PtSnO₄ (platinum tin oxide) [#10] by r²SCAN -> high-frequency dielectric constant 6.54, ionic dielectric constant 4.64, refractive index n 2.56, optical birefringence 0.402, below-bandgap Fresnel reflectance 0.192, clamped-ion polarisability 10.7 Å³ per formula unit